We ran ωB97M-V//ωB97X-D3(BJ) on gaseous Pt(MeCp)HMe2 (name: hydridodimethyl(methylcyclopentadienyl)platinum) and found that its C 2p character of the added electron's orbital after structural rearrangement of the anion is 61 %, its Pt 5d character of the added electron's orbital after structural rearrangement of the anion is 20 %, its H 1s character of the added electron's orbital after structural rearrangement of the anion is 14 % and its root-mean-square radius of the orbital occupied by the excess electron in the rearranged anion is 2.2 Å.
When gaseous W(vtms)(CO)4 (name: tetracarbonyl(vinyltrimethylsilane)tungsten) is calculated with ωB97M-V//ωB97X-D3(BJ), the C 2p character of the added electron's orbital after structural rearrangement of the anion is 50 %, the W 5d character of the added electron's orbital after structural rearrangement of the anion is 22 %, the O 2p character of the added electron's orbital after structural rearrangement of the anion is 14 %, the contribution from outside the free atoms' occupied shells to the added electron's orbital in the rearranged anion is 6 % and the root-mean-square radius of the orbital occupied by the excess electron in the rearranged anion is 2.3 Å.